Computed values

Ca<sub>2</sub>SOCl<sub>2</sub> (No. 5) / HSE06+D3 (remark: doubtful: the cell and its end members may not have kept one structure) / energy of mixing from CaOCl and CaSCl in the C2/m structure: -54.52 meV/atom
Ca<sub>4</sub>SO<sub>3</sub>Cl<sub>4</sub> (No. 5) / optB88-vdW (remark: doubtful: it includes the strain energy of another functional's geometry) / energy of mixing from CaOCl and CaSCl in the C2/m structure: 16.23 meV/atom